Simulation summary

compound & symmetry & system & theory & remark & net spin on all the Hf atoms [electrons] & net spin on all the O atoms [electrons] & net spin on all the S atoms [electrons] & net spin on all the Ti atoms [electrons] \\
\hline
monoclinic HfO2 & P21/c & S on O's site next to Ti on Hf's site, charge +1, spin 1/2, on the O site with 3 Hf at a mean 2.08 Å, about C1 symmetry & PBEsol on HSE06 geometries & this charge is never the stable one & 0.04 & 0.48 & 0.47 & 0.01 \\